DFT results

VCu₃Se₂S₂ [Cmm2] by hybrid DFT (HSE06) → calculated energy gap 1.88 eV
BaKSb [P6₃/mmc], (112̄0) surface, 11.9 Å slab by DFT (PBEsol) → calculated energy gap 0.19 eV
Zn₃Hg₂S₄Se [Cm], (010) surface, 7.9 Å slab by hybrid DFT (HSE06) → calculated energy gap 2.42 eV
CuPt₂SrSi₂, (101̄0) thin film, slab thickness of about 11 Å, surface indexed in the ordered cell by HSE12 → calculated energy gap 0.00 eV
CrSeBr [P3m1], sheet, 1 layer by hybrid DFT (HSE06) → calculated energy gap 2.53 eV
Hg₅Se₃Te₂ [Imm2], (100) surface, 8.9 Å slab by optPBE-vdW (remark: doubtful: the cells may differ in a second way, such as a distortion that only some of them made, so their differences needn't come from the stated change) → calculated energy gap 0.62 eV
Mo₂Sb₃ [C2/m], (100) surface, 17.8 Å slab by DFT (r2SCAN) → calculated energy gap 0.00 eV
CaPSe₃ [P2₁/c], (100) surface, 11.3 Å slab by hybrid DFT (HSE06) → calculated energy gap 2.97 eV